First-principles data

Within PBEsol, Sn3Si5 [P-43m] (-1.2% uniaxial strain along [111]) is found to have a lowest optical phonon frequency at Γ (imaginary shown as negative) of 63.59 cm⁻¹.

orthorhombic AuCuZn2Si2 [F222] was studied in MACE-MPA-0 (machine-learned potential), where its lowest optical phonon frequency at Γ (imaginary shown as negative) equals 30.98 cm⁻¹.

tetragonal ThBiSe [P4/nmm] was studied in r2SCAN, where its lowest optical phonon frequency at Γ (imaginary shown as negative) equals 53.18 cm⁻¹.

Within PET-OMAD-S (machine-learned potential), orthorhombic CaZn2BiSb [Pmmm] is found to have a lowest optical phonon frequency at Γ (imaginary shown as negative) of -75.51 cm⁻¹.

tetragonal NiMgZn2 [P4/mmm] was studied in PET-OMat-S (machine-learned potential), where its lowest optical phonon frequency at Γ (imaginary shown as negative) equals 130.8 cm⁻¹.

rhombohedral GaScO3 [R-3] was studied in PBEsol, where its lowest optical phonon frequency at Γ (imaginary shown as negative) equals 169.5 cm⁻¹.

Within MACE-MPA-0 (machine-learned potential), rhombohedral Ca2Zn3O5 [R3m] is found to have a lowest optical phonon frequency at Γ (imaginary shown as negative) of 24.07 cm⁻¹.

Within PET-OMAD-S+D3(BJ) (machine-learned potential), tetragonal Cd2ZnTe3 [I-4m2] is found to have a lowest optical phonon frequency at Γ (imaginary shown as negative) of 33.85 cm⁻¹.

monoclinic Cu2Al2S3Se [C2] was studied in PET-OMat-S (machine-learned potential), where its lowest optical phonon frequency at Γ (imaginary shown as negative) equals 67.15 cm⁻¹.

cubic TaNi3 [Fm-3m] was studied in EAM (force field), where its lowest optical phonon frequency at Γ (imaginary shown as negative) equals 186.3 cm⁻¹.

tetragonal AgIn3As2Se2 [P-4m2] was studied in PET-OMAD-S (machine-learned potential), where its lowest optical phonon frequency at Γ (imaginary shown as negative) equals 37.41 cm⁻¹.

cubic Hf5SiN8 [F-43m] was studied in PBEsol, where its lowest optical phonon frequency at Γ (imaginary shown as negative) equals 49.38 cm⁻¹ and its optical birefringence (extraordinary minus ordinary) equals 0.000.